Computed values

r2SCAN gives a neutral Zr vacancy in Zr2TiIn (space group P4/mmm) (32-atom cell) a density of states within about 0.4 eV of the Fermi energy of 1.093 states/eV per atom. r2SCAN gives neutral interstitial Te in Pt5S4Se3Te3 (space group P3m1, #156) (45-atom supercell) a density of states within about 0.4 eV of the Fermi energy of 0.262 states/eV per atom. SG4 gives Ta replacing Nb (next to 3 Hf, 3 Mo and 6 Nb) in Hf3Nb2Mo3C4 (space group P3m1, #156) (16.7% Ta substitution) a density of states within about 0.4 eV of the Fermi energy of 0.694 states/eV per atom. r2SCAN gives ScIrRuAs2 (space group F222, #22) a density of states within about 0.4 eV of the Fermi energy of 0.435 states/eV per atom and an excess enthalpy over a mechanical mixture of I4/mmm ScRu2As2 and I4/mmm ScIr2As2 of -22.75 meV atom⁻¹. r2SCAN gives Al3GaN2PSb (space group Amm2) a density of states within about 0.4 eV of the Fermi energy of 0.142 states/eV per atom and an excess enthalpy over a mechanical mixture of Amm2 Ga4N2PSb and Amm2 Al4N2PSb of -2.308 meV atom⁻¹. WC gives Sn substituting for In (site 2 of 2) in InGaSb2 (space group C222) (1 in 9) (remark: doubtful: the cells may differ in a second way, such as a distortion that only some of them made, so their differences needn't come from the stated change) a density of states within about 0.4 eV of the Fermi energy of 0.434 states/eV per atom. BEEF-vdW predicts that a neutral Zr vacancy defect (11-fold site) in Zr3Pd4Sb4 (space group P1, #1) (33-atom supercell) has a density of states within about 0.4 eV of the Fermi energy of 0.491 states/eV per atom. PBEsol gives B replacing C (site 2 of 2) in Hf4GaC3 (space group P6_3/mmc, #194) (substituted fraction x = 1/18) a density of states within about 0.4 eV of the Fermi energy of 0.222 states/eV per atom. r2SCAN predicts that a neutral Ca vacancy defect (site 2 of 2) in Sr2Ca2Au (space group C2/m, #12) (30-atom supercell) (remark: doubtful: a label or description may not fit the structure that was computed) has a density of states within about 0.4 eV of the Fermi energy of 0.947 states/eV per atom. PBEsol predicts that Ba3MgO (space group Pm-3m, #221) has a density of states within about 0.4 eV of the Fermi energy of 0.945 states/eV per atom. HSE06 predicts that Zn replacing In in In2CuMnS4 (space group I-42m, #121) (substituted fraction x = 1/8) (remark: doubtful: the cells may differ in a second way, such as a distortion that only some of them made, so their differences needn't come from the stated change) has a density of states within about 0.4 eV of the Fermi energy of 0.110 states/eV per atom, a spin polarisation of the electronic states near the Fermi level of -20.97 % and a total spin moment per cell of 19.66 μB. r2SCAN+SOC gives W substituting for Ti (site 1 of 2) in D024 TiPt3 (space group P63/mmc) (1 in 8) a density of states within about 0.4 eV of the Fermi energy of 0.555 states/eV per atom.